ScHf3N2 in P-3m1, neutral N vacancy (next to 4 Hf and 2 Sc), 36-atom cell by r2SCAN meta-GGA => mean outward relaxation of the nearest neighbours around the defect 0.049 Å, largest displacement magnitude among host-lattice atoms 0.082 Å
BeCdSSe (11-20) surface in P3m1, 9.5 Å film by PBEsol+D3(BJ) (remark: doubtful: it includes the strain energy of another functional's geometry) => surface formation energy 0.47 J m⁻²
Sr3VPO8 in R3m by r2SCAN meta-GGA => calculated electronic band gap 4.19 eV
TiPt6Ga in P4/mmm, neutral Pt vacancy (next to 4 Ga and 8 Pt), 32-atom cell by HSE06 hybrid DFT => DOS within ~0.4 eV of E_F 0.373 states/eV per atom
MgCd5Te6 (010) surface in Cm, 13.7 Å film by vdW-DF2 => E_vac − E_VBM 5.65 eV
In3Ga3STe5 in Cm, 2D form, 2 layers by r²SCAN+D3(BJ) => average nearest-neighbor distance ⟨d_NN⟩ 2.597 Å, distance between the outermost atomic planes 13.02 Å, avg. interlayer spacing 7.563 Å
Ti4Mo2NiRh in P4/mmm by MS-PBEl (remark: doubtful: it includes the strain energy of another functional's geometry) => enthalpy of mixing ΔH_mix from the Fm-3m end members Ti2MoNi and Ti2MoRh -5.540 meV atom⁻¹
InZnVF6 in P312 by r2SCAN meta-GGA => formation energy per atom -2.66 eV/atom